Calculated properties

FeCo (P6̄m2, no. 187), (112̄0) facet, film thickness 7.5 Å by DFT-PBEsol (remark: not the ground state) -> computed band gap 0.00 eV; vs observed: bulk FeCo (phase not stated): band gap 0 eV (metallic, no gap)
RuRe (P3m1, no. 156), point defect Pt(Ru) (site 3 of 5), 20% Pt-doped by WC -> density of states within about 0.4 eV of the Fermi level 0.803 states/eV per atom
LaRu3GeSi (P-6c2), As substituting for Ge, 16.7% As by DFT-PBEsol -> density of states within about 0.4 eV of the Fermi level 0.801 states/eV per atom
ZrO₂ (Pca2₁, no. 29), (100) facet, film thickness 10.6 Å by MACE-MPA-0 (machine-learned potential) -> surface energy 1.03 J/m2; vs observed: ZrO2 (monoclinic, P21/c): mean surface energy 2.9 J/m² (surface enthalpy, hydrated surface, averaged over facets, calorimetry on nanoparticles)
ordered SnGe₀.₅Si₁.₅N₄ (Pm, no. 6), point defect v(N) (q = 0) (site 7 of 8), supercell size: 28 atoms, reference: pure elements by MACE-MPA-0 (machine-learned potential) -> defect formation energy 0.71 eV
TeO2 (P43212), (001) surface, 5.6 Å film by DFT-PBEsol -> electron affinity 4.87 eV
Hf₂CuNaSe₅ (Cmcm, no. 63) by DFT-r2SCAN (remark: doubtful: it includes the strain energy of another functional's geometry) -> energy of formation -1.34 eV/atom
Cs2SnBr2I4 (I4/mmm) by DFT-PBEsol -> lattice constant a 8.061 Å, lattice constant c 11.26 Å, density 4.776 g/cm³, mean distance to the nearest neighbour 3.043 Å, mean distance from Br to its nearest neighbour 2.649 Å
Ni₂AsBi (P6̄m2, no. 187), (112̄0) facet, film thickness 3.8 Å by DFT-PBE -> density of states within about 0.2 eV of the Fermi level 0.585 states/eV per atom
CoF2 (P42/mnm), Ni substituting for Co, 1 in 8 by DFT-PBEsol -> net spin moment of the cell 1 μB, largest spin moment on one atom 2.566 μB
ordered Ga₀.₆In₀.₄Sb (R3m, no. 160) by RPBE+D3 (remark: doubtful) -> density of states within about 0.4 eV of the Fermi level 0.038 states/eV per atom
α-quartz SiO2 (P3121), (10-10) surface, 11.6 Å film by Tersoff (force field) -> surface energy 2.52 J/m2; vs observed: surface energy 1 J/m² (quartz, single crystal, (10-10) face)
GaInBP₃ (P3m1, no. 156), point defect v(Ga) (q = 0), supercell size: 24 atoms, reference: pure elements by DFT-PBEsol (remark: doubtful) -> defect formation energy 2.73 eV
Ru₂TaTi (P4/mmm, no. 123), (110) facet, film thickness 8.7 Å by DFT (LDA) (remark: doubtful) -> density of states within about 0.2 eV of the Fermi level 0.760 states/eV per atom
NiCrTe₂, (112̄0)-cut slab, thickness: approx. 8 Å by DFT-PBEsol -> work function 4.66 eV
nitratine (NaNO3) (R-3c) by DFT-r2SCAN -> lattice constant a 5.063 Å, lattice constant c 16.26 Å; vs observed: a = 5.07, c = 16.829 Å (soda niter (calcite type), 298 K, X-ray diffraction)
Ni₂CoSi₆ (Immm, no. 71), (100) facet, film thickness 5.6 Å by DFT-r2SCAN (remark: doubtful: it includes the strain energy of another functional's geometry) -> surface energy 1.69 J/m2
HfTaS2Se2 (Pm), sheet, 1 layer by optB88-vdW -> cleavage energy 0.46 J/m2
ordered NaCl₀.₅Br₀.₅ (R3̄m, no. 166), (112̄0) facet, film thickness 15.9 Å by HSE06@PBE -> ionization energy 6.92 eV
ordered LiTa₀.₅Nb₀.₅O₃ (Amm2, no. 38), (010) facet, film thickness 6.6 Å by DFT-PBEsol -> ionization energy 7.84 eV
LaB₂O₄Br (P1̄, no. 2) by DFT-PBEsol -> hole mass (harmonic mean over directions) 1.556 m_e
NbTa₂C₃ (P3̄m1, no. 164) by DFT-PBEsol -> lattice constant a 3.143 Å, lattice constant c 7.691 Å
ordered Si₀.₅Ge₂.₅N₄ (Pm, no. 6), point defect v(N) (q = 0) (site 8 of 8), 28-atom simulation cell by PBE+D3 (remark: doubtful) -> computed widest gap near the Fermi level 0.636 eV
LaOBiSeS, sheet by HSEsol -> computed band gap 1.26 eV
RuBr₃ (P6₃/mcm, no. 193), point defect I(Br), 1-in-18 replacement by rev-vdW-DF2 (remark: doubtful) -> density of states within about 0.4 eV of the Fermi level 0.635 states/eV per atom
Al₄Ga₂PAs₅ (P3m1, no. 156), point defect Ge(As) (site 5 of 5), 1-in-15 replacement by DFT (LDA) -> lattice constant a 3.938 Å, lattice constant c 19.55 Å, mean distance from the doped site to its 4 nearest neighbours 2.411 Å, change in volume per atom 0.142 %
ordered Hf₀.₅Zr₀.₅O₂ (Pmmn, no. 59), (010) facet, film thickness 3.6 Å by DFT-PBE -> electron affinity 2.51 eV
Al2O3 (R-3), neutral Al vacancy (site 2 of 3), 40-atom cell by DFT-PBE -> net spin moment of the cell 3 μB, largest spin moment on one atom 0.343 μB
AgSe, (110)-cut slab, approx. thickness 10 Å, Te instead of the outermost Se by r2SCAN+SOC -> density of states within about 0.2 eV of the Fermi level 0.834 states/eV per atom
SnHfPbBaO₆ (I4̄, no. 82) by SevenNet-0 (machine-learned potential) -> energy of formation -2.43 eV/atom
CuAu-ordered In₀.₅Ga₀.₅Sb by revPBE -> computed band gap 0.00 eV; vs observed: In0.5Ga0.5Sb (alloy, F-43m): band gap 0.34 eV
BiSbSeTe₂ (C2/m, no. 12), 2D form, layer count 2 by PBE+D3 -> cleavage energy 0.36 J/m2